Simulation summary

According to DFT (PBEsol), diffusion of the interstitial O along the Σ5 (310)[001] symmetric tilt grain boundary in fluorite CoSi2 (remark: not checked against measurements) has a segregation energy from the same defect in bulk CoSi2 (negative if bound) of -1.54 eV.
At the RPBE level, diffusion of the Si self-interstitial along the coincidence interface of Si-terminated CoSi2(111) with Ru(0001) (heterointerface cell of 7:13 surface cells at 5.2°, Ru lattice strained to fit by 2% and 2%) (remark: the same calculation in r2SCAN missed its lab check; an idealized interface; metastable, as the host can rebuild around the defect; the defect's lowest form includes an antisite, and might come apart) shows a segregation energy from the same defect in bulk CoSi2 (negative if bound) of -1.27 eV.